r²SCAN+rVV10 gives a two-dimensional (2D) nanosheet of BiSbSnTe4 (bilayer, 0° twist, Te atop Bi) (remark: doubtful) an ionisation energy of 5.14 eV.
HSE06@PBE predicts that a two-dimensional (2D) nanosheet of GaS (gallium monosulfide) has an ionisation energy of 6.81 eV.
LDA gives a two-dimensional (2D) nanosheet of ordered InSe0.5S0.5 (remark: doubtful) an ionisation energy of 6.47 eV.
PBE+D3(BJ) predicts that a sheet of CdCl2 (two layers, parallel, Cl over Cl) has an ionisation energy of 7.98 eV.
PBE+D2 gives a sheet of BN an ionisation energy of 5.82 eV.
rev-vdW-DF2 predicts that a two-dimensional (2D) nanosheet of GaSe (gallium(II) selenide) (parallel bilayer, Se-on-Se stacking) has an ionisation energy of 5.79 eV.
PBE+D3(BJ) gives a two-dimensional (2D) nanosheet of ZrNBr (zirconium nitride bromide) (180°-twisted bilayer, Br-on-Br stacking) an ionisation energy of 6.20 eV.
LDA gives a sheet of BiSbTe3 (two layers, parallel, Te over Te) an ionisation energy of 5.14 eV.